crystal  symmetry  system  measured  functional  remark  result
Ti3MoCo2  P4/mmm  (101) surface, 11.4 Å film  -  r2SCAN  -  density of states within about 0.2 eV of the Fermi energy 0.982 states/eV per atom
AlGaZnS<sub>4</sub>  I-4  -  -  LDA  -  calculated widest band gap in the vicinity of the Fermi level 2.632 eV; calculated occupied-unoccupied gap 2.632 eV
Fr2Se  -  (110) film, about 15 Å thick, with Cs for the outermost Fr  -  r2SCAN  -  calculated VBM–CBM gap 1.68 eV
Zr3Ga3Al  C2/m  -  -  PET-MAD-S 1.6 (machine-learned potential)  -  lowest optical phonon frequency at Γ (imaginary shown as negative) 75.15 cm-1
Sc<sub>4</sub>Ge<sub>2</sub>O  I4/mmm  -  -  MACE-MPA-0 (machine-learned potential)  -  elastic stiffness c44 34.96 GPa; ν<sub>VRH</sub> 0.245; v<sub>L</sub> (polycrystal) 5.696 km/s; aggregate shear-wave velocity V<sub>S</sub> 3.309 km/s; Θ<sub>D</sub> (elastic) 416.1 K
V3B2  P4/mbm  Ag substituting for V (6-fold site), 1 in 18  -  MS1  -  density of states within about 0.4 eV of the Fermi energy 0.414 states/eV per atom
Sc3Co2RhPt6  C2/m  -  -  PBEsol  -  density of states within about 0.4 eV of the Fermi energy 0.896 states/eV per atom; degree of spin polarisation around E<sub>F</sub> -36.37 %; isotropic shear modulus μ (Hill approximation) 101.6 GPa; Young's modulus E in the Hill approximation 261.2 GPa; maximum zone-centre vibrational frequency of the computational cell 275.0 cm-1; largest atomic spin magnetic moment 1.545 μB
Al<sub>4</sub>Au<sub>8</sub>Y  P-1  V<sub>Al</sub> (q = 0), 26-atom supercell, referenced to the pure elements  -  r2SCAN  -  ΔE<sub>f</sub> 1.22 eV
tritin tetroxide (Sn<sub>3</sub>O<sub>4</sub>)  Pbam  -  Sn3O4 (phase not stated): band gap 2.9 eV (approximate value)  GW (G₀W₀@r2SCAN)  -  calculated VBM–CBM gap 1.82 eV
Be<sub>2</sub>BaN<sub>2</sub>  I4/mcm  (101) slab, film 4.7 angstroms in thickness  -  HSE06  -  calculated minimum direct energy gap 2.542 eV
Al<sub>3</sub>NiY  Pnma  (001) slab, film 10.6 angstroms in thickness  -  r2SCAN  -  mean NN distance 2.502 Å; distance between the top and bottom atomic planes of the slab 9.885 Å; min. internuclear distance 2.297 Å
BaCs<sub>2</sub>I<sub>4</sub>  C2/m  (010) slab, film 12.7 angstroms in thickness  -  r2SCAN  -  mean NN distance 3.519 Å; distance between the top and bottom atomic planes of the slab 10.80 Å; min. internuclear distance 3.313 Å
LuSeO<sub>3</sub>Cl  Pnma  (010) slab, film 6.8 angstroms in thickness  -  HSE06  -  electron affinity (EA) 2.07 eV
Ni<sub>2</sub>Y<sub>2</sub>Se  R-3m  -  -  BEEF-vdW  -  total magnetic moment per atom 0.04 Bohr magnetons per atom
Mg5In2Sn2  C2/m  -  -  PET-MAD-S 1.6 (machine-learned potential)  -  isotropic shear modulus μ (Hill approximation) 18.94 GPa; Young's modulus E in the Hill approximation 49.71 GPa; ν<sub>VRH</sub> 0.312; v<sub>L</sub> (polycrystal) 3.908 km/s; aggregate shear-wave velocity V<sub>S</sub> 2.042 km/s; Θ<sub>D</sub> (elastic) 236.1 K
IrRh2Al3  P4/mmm  -  -  PBEsol  -  density of states within about 0.2 eV of the Fermi energy 0.282 states/eV per atom; isotropic shear modulus μ (Hill approximation) 113.3 GPa; Young's modulus E in the Hill approximation 290.8 GPa; elastic stiffness c11 354.1 GPa; elastic stiffness c12 157.5 GPa; elastic stiffness c13 161.4 GPa
PbSrBa<sub>2</sub>O<sub>5</sub>  P-42m  -  -  rSCAN  doubtful: it includes the strain energy of another functional's geometry  ΔE<sub>mix</sub> vs. P-43m Ba<sub>3</sub>PbO<sub>5</sub> and P-43m Sr<sub>3</sub>PbO<sub>5</sub> 1.739 meV per atom
Ir<sub>6</sub>ScSi<sub>4</sub>  P-6m2  As<sub>Si</sub> (6-fold site), 1-in-12 replacement  -  TM  doubtful: it includes the strain energy of another functional's geometry  substitutional energy 1.20 eV
W2SSe3  Imm2  I substituting for Se (site 2 of 3), 16.7% I  -  r2SCAN+D3(BJ)  -  a 3.295 Å; lattice constant b 26.89 Å; length of lattice vector c 5.638 Å; average nearest-neighbor distance at the 3-coordinate dopant site 2.833 Å; relative change in volume per atom 4.517 %
TiMn2Pt3  Cmmm  (010) surface, 11.8 Å film  -  PBEsol  not the ground state  density of states within about 0.2 eV of the Fermi energy 0.724 states/eV per atom; degree of spin polarisation around E<sub>F</sub> -33.98 %; largest atomic spin magnetic moment 4.166 μB
Ga<sub>3</sub>In<sub>5</sub>P<sub>4</sub>As<sub>4</sub>  Cm  Ga<sub>In</sub> (q = 0) (site 2 of 5), 32-atom supercell, referenced to the pure elements  -  PBEsol  -  ΔE<sub>f</sub> -0.24 eV
B2 AlIr  -  Ti<sub>Al</sub>, 1-in-16 replacement  -  r2SCAN+rVV10  doubtful: it includes the strain energy of another functional's geometry  substitutional energy 0.27 eV
FeKAs  P4/nmm  (100) slab, film 9.6 angstroms in thickness  -  PBEsol  -  total magnetic moment per atom 0.49 Bohr magnetons per atom
Al<sub>2</sub>Ir<sub>3</sub>Ta  P4/mmm  V<sub>Ta</sub> (q = 0), 24-atom supercell, referenced to the pure elements  -  LDA  doubtful: it includes the strain energy of another functional's geometry  ΔE<sub>f</sub> 4.36 eV
GeSiN2O  Pc  Se substituting for O (next to 1 Ge and 1 Si), 1 in 8  -  HSE06  -  calculated widest band gap in the vicinity of the Fermi level 3.720 eV; calculated occupied-unoccupied gap 3.720 eV
EuBa<sub>2</sub>SbO<sub>6</sub>  Fm-3m  -  -  PBEsol  -  density of states within about 0.4 eV of the Fermi energy 0.644 states/eV per atom; degree of spin polarisation around E<sub>F</sub> 100 %; largest atomic spin magnetic moment 5.986 μB
K<sub>2</sub>N<sub>2</sub>F  C2/m  (010) slab, film 7.6 angstroms in thickness  -  PBEsol  -  surface energy σ 0.27 J/m2
CaNi4Au8  C2/m  Pt substituting for Au (14-fold site), 1 in 16  -  HSE06  -  substitutional energy -0.01 eV
Ta<sub>2</sub>NiF<sub>12</sub>  P-1  -  -  HSE03  -  calculated VBM–CBM gap 6.01 eV
Au<sub>5</sub>PtNi<sub>3</sub>Sc<sub>9</sub>  Cm  far configuration  -  r2SCAN  -  density of states within about 0.4 eV of the Fermi energy 0.672 states/eV per atom; energy of the pair relative to the two isolated defects -0.116 eV
WTaN  P4/nmm  (100) slab, film 9.2 angstroms in thickness  -  r2SCAN  -  mean NN distance 2.126 Å; distance between the top and bottom atomic planes of the slab 7.664 Å; min. internuclear distance 1.998 Å
BiLi<sub>12</sub>Sb<sub>3</sub>  Imm2  -  -  HSE06  doubtful: it includes the strain energy of another functional's geometry  ΔE<sub>mix</sub> vs. P63/mmc Li<sub>3</sub>Bi and P63/mmc Li<sub>3</sub>Sb 0.876 meV per atom